Computed values

the strontium scandium hafnium oxide SrSc2HfO6 (space group Pmc21) was studied in MACE-MPA-0 (machine-learned potential), where its bulk modulus K equals 156 GPa. Within PBEsol, the lithium copper arsenide Li2CuAs (space group Fm-3m) is found to have a calculated band gap of 0.00 eV.